DFT results

TaNbGe (tantalum niobium germanide) (space group Pnma, No. 62), (001) slab, 8.4 Å slab; SevenNet-l3i5 (machine-learned potential); surface energy per unit area: 1.86 J m-2
LiUN2 (lithium uranium nitride) (space group I41/amd, No. 141), (001) slab, 11.0 Å slab; LDA (remark: doubtful: it includes the strain energy of another functional's geometry); surface energy per unit area: 1.01 J m-2
Zr4TaC4 (space group I4/m), (100) surface, 10.9 Å film; HISS (remark: doubtful: it includes the strain energy of another functional's geometry); surface energy per unit area: 2.52 J m-2
Nb8In (space group I4/mmm), (110) surface, 20.8 Å film; PBEsol; surface energy per unit area: 2.69 J m-2
ScHf2NiCu2Al3 (space group Amm2), (010) surface, 5.6 Å film; r²SCAN; surface energy per unit area: 2.29 J m-2
Ta-W compound Ta5W (space group P4/mmm, No. 123), (110) slab, 6.9 Å slab; EAM (force field); surface energy per unit area: 2.04 J m-2
BaAl2Sn2 (space group P4/nmm), (100) surface, 5.1 Å film; rev-vdW-DF2 (remark: doubtful: it includes the strain energy of another functional's geometry); surface energy per unit area: 0.59 J m-2
Pt-Ag compound Pt7Ag2 (space group P-31m, No. 162), (0001) slab, 6.9 Å slab; PET-MAD-S 1.6 (machine-learned potential); surface energy per unit area: 1.44 J m-2